An In atom (neighbours O at 2.06, 2.14, 2.24, 2.24 and 2.63 Å; nearest metal Ga at 3.01 Å; 1.98 Å from the defect) with the most spin in its sphere at an O vacancy (charge +1; the missing O was bonded to 1 In, 1 Ga and 1 Zn; nearest metals Ga at 1.7 Å, In at 2.0 Å, Zn at 2.5 Å, Ga at 3.2 Å and Ga at 3.5 Å) in amorphous indium gallium zinc oxide with an atomic ratio of In:Ga:Zn = 1:4:1 was studied in LAK on r2SCAN geometries (remark: a learned potential made the glass; this form is never the stable one in HSE06), where its s contribution to the local spin moment in the PAW sphere equals 0.066 electrons, its p contribution to the atom's net spin in its projector augmented-wave (PAW) sphere equals 0.069 electrons and its d component of the site-projected spin magnetisation (PAW sphere) equals 0.010 electrons.
BH3(a) → BH2(a) + H(a) on the Ru(0001) surface with a preadsorbed fluorine density of 11.8 atoms/nm² (supercell area of 1.02 nm²) was studied in harmonic transition-state theory on RPBE//rev-vdW-DF2 (remark: the barrier may be too high, as the path starts above the reactants' lowest state), where its log10 of the rate constant of the forward reaction in s⁻¹ at 200 °C equals -1.0, its log10 of the rate constant of the forward reaction in s⁻¹ at 300 °C equals 1.6, its log10 of the rate constant of the forward reaction in s⁻¹ at 400 °C equals 3.4 and its lg(k_rev/s⁻¹) at 300 °C, site-normalised, unit coverages equals 5.0.
Within r2SCAN on r2SCAN+rVV10 geometries, an O atom (bonded to C) of intact adsorbed CO on Mo(110) surface with a 1/2 ML (2×1) oxygen overlayer in threefold sites (areal coverage of 0.89 per square nanometer) is found to have a ground-state Bader charge of O of -1.10 e, a net Bader charge of the core-ionized oxygen atom, core-hole charge included of -0.73 e and an adsorbate's uptake of Bader electrons in response to core ionisation (overstates the charge transfer) of 0.97.
cleavage of SiCl2CH2CHCH2* into CH2CHCH2* and SiCl2* on IrSi(011) terminated by Si (axis convention b < a < c) was studied in r2SCAN+rVV10//rev-vdW-DF2 (remark: the same calculation in rev-vdW-DF2 missed its lab check), where its E_TS − E_IS, with the adsorbed reactant as initial state equals 0.86 eV.
An In atom (neighbours O at 2.05, 2.08, 2.11, 2.24 and 2.26 Å; nearest metal In at 2.99 Å; 4.43 Å from the defect) at an O vacancy holding one H (charge 0; as H on metal; the missing O was bonded to 2 In and 2 Zn; nearest metals In at 1.8 Å, In at 2.2 Å, Zn at 2.3 Å, Zn at 2.5 Å and Ga at 4.0 Å) in reduced-density amorphous InGaZnO4 (ρ = 5.24 g cm⁻³) was studied in HSE06 on r2SCAN geometries (remark: a learned potential made the glass; this form is never the stable one in HSE06), where its s contribution to the local spin moment in the PAW sphere equals 0.002 electrons, its p contribution to the atom's net spin in its projector augmented-wave (PAW) sphere equals 0.002 electrons and its d component of the site-projected spin magnetisation (PAW sphere) equals 0.001 electrons.
Within r2SCAN+rVV10//rev-vdW-DF2, dissociation of adsorbed AlH(CH3)2Cl into AlH(CH3)2* and Cl* on Al-terminated RuAl(100) (remark: this method puts whole depositions too far uphill) is found to have a Δ_rE for separately adsorbed species of 0.07 eV.
Within HSE06 on r2SCAN geometries, an O atom (bonded to 4 In; 3.99 Å from the defect) at interstitial H (charge +1; as a hydroxyl; nearest metals In at 2.6 Å, In at 2.7 Å, In at 2.9 Å, In at 3.0 Å and In at 3.2 Å) in amorphous In-Zn-O with In:Zn = 5:1 (remark: such values missed their lab check; a learned potential made the glass) is found to have a NQCC C_Q for ¹⁷O of 2.58 MHz.
A chromium-for-indium substitution (Cr_{In}) in c-indium oxide (charge +1, spin 1, on the In site with 6 O at a mean 2.19 Å, about C2 symmetry, nucleus: In with 6 O at 2.12 to 2.32 Å, 3.82 Å from the atom with the most spin, mean of 2 alike) was studied in DD-PBE0 on HSE06 geometries (remark: the isotropic part lacks core polarization), where its A_iso(¹¹⁵In) equals 12.7 MHz and its axial hyperfine parameter b for indium-115 (with A∥ = a + 2b) equals 0.64 MHz.
Within B2GP-PLYP-D3(BJ)//ωB97X-D3(BJ), the gas-phase electron-impact dissociative ionization WF2Cl + e⁻ → Cl⁺ + WF2 + 2e⁻ (remark: not checked against measurements; a ground state's spin is unsure) is found to have an E_th (thermochemical, 0 K) of 16.82 eV.
Within rev-vdW-DF2, the dissociation of adsorbed HCOO into adsorbed HCO and O on Cu(111) (remark: this method missed its lab check) is found to have an E_TS − E_IS, with the adsorbed reactant as initial state of 1.98 eV.
Within a mean-field microkinetic model on rev-vdW-DF2 (worse than guessing on published processes), thermal ALD of Rh on Rh(111) from Rh(EtCp)(cod), then NH3 (doses: 10 Pa for 2 s then 100 Pa for 10 s, with 5 s purges, cod: 1,5-cyclooctadiene) (remark: this model missed its lab check; the model has no sink for the precursor's carbon, so any that stays limits growth; no growth of Rh, with solid C favoured; that may be false, as this functional puts deposition too far uphill) is found to have a net areal density of Rh atoms added per cycle at 100 °C of 0.00 atoms/nm², a net areal density of Rh atoms added per cycle at 200 °C of 0.00 atoms/nm² and a net areal density of Rh atoms added per cycle at 300 °C of 0.00 atoms/nm².
Within scalar-relativistic CCSD(T), an isolated pair of neutral In and Ir atoms (lowest electronic state found, head-on collision, by centre-of-mass energy) (remark: not checked against measurements; lacks spin-orbit coupling, which matters here) is found to have an internuclear separation at closest approach for E = 1 eV of 1.980 Å, an internuclear separation at closest approach for E = 3 eV of 1.900 Å, an internuclear separation at closest approach for E = 10 eV of 1.734 Å, an internuclear separation at closest approach for E = 30 eV of 1.516 Å and an internuclear separation at closest approach for E = 100 eV of 1.246 Å.
Within GGA-PBEsol, a 5-atom Ta cluster on α-cristobalite SiO2(101) with 4.9 F per nm² (lowest form found, unreacted with the surface) (remark: the same calculation in r2SCAN+rVV10 missed its lab check; rests on an intact structure that is metastable against reacting with the surface) is found to have an E_b/n relative to isolated adatoms (positive = attractive) of 5.51 eV, an adatom detachment energy (one atom, final state an isolated adatom) of 7.02 eV, a formation energy per atom relative to the bulk metal of 3.32 eV, a cluster binding energy per atom with respect to atoms in vacuum (> 0 if bound) of 5.61 eV and an E_3 + E_2 − E_N (adsorbed clusters, N the total number of atoms) of 7.19 eV.
Within optB88-vdW//rev-vdW-DF2, an adlayer of N(CH3)2 on Al/Ir-terminated IrAl(110) (1.02 nm² cell) (remark: not checked against measurements) is found to have a ΔE_f per adsorbate at θ = 1.0 nm⁻² (ref. CH4(g), NH3(g), H2(g)) of 1.31 eV, a ΔE_f per adsorbate at θ = 2.0 nm⁻² (ref. CH4(g), NH3(g), H2(g)) of 1.26 eV, a ΔE_f per adsorbate at θ = 2.9 nm⁻² (ref. CH4(g), NH3(g), H2(g)) of 1.27 eV, a ΔE_f per adsorbate at θ = 3.9 nm⁻² (ref. CH4(g), NH3(g), H2(g)) of 1.24 eV, a ΔE_f per adsorbate at θ = 4.9 nm⁻² (ref. CH4(g), NH3(g), H2(g)) of 1.64 eV and a ΔE_f per adsorbate at θ = 5.9 nm⁻² (ref. CH4(g), NH3(g), H2(g)) of 1.94 eV.
the gas-phase dissociative ionization e⁻ + BCl2(OSiMe3) → BCl2 + OSiMe3⁺ (rearranged) + 2 e⁻ was studied in ωB97M-V//ωB97X-D3(BJ) (remark: not checked against measurements), where its E_th (thermochemical, 0 K) equals 12.52 eV.
hydrolysis of the Si–O bond in the SiO2 cluster model SiF3-OSi(OH)F2 by H2O in aqueous solution (3 additional explicit water molecules, pure water, associative mechanism) was studied in ωB97M-V/SMD//B3LYP-D4 (remark: this method missed its lab check), where its gas-phase electronic energy term in the Gibbs free energy barrier ΔG‡ at 25 °C equals 20.8 kJ mol⁻¹, its implicit solvation term in ΔG‡ (25 °C) equals 14.8 kJ mol⁻¹, its zero-point correction to the Gibbs free energy barrier at 25 °C equals -8.2 kJ mol⁻¹, its thermal enthalpy term in the activation free energy at 25 °C equals 0.0 kJ mol⁻¹ and its activation entropy term −TΔS‡ at 25 °C equals -1.0 kJ mol⁻¹.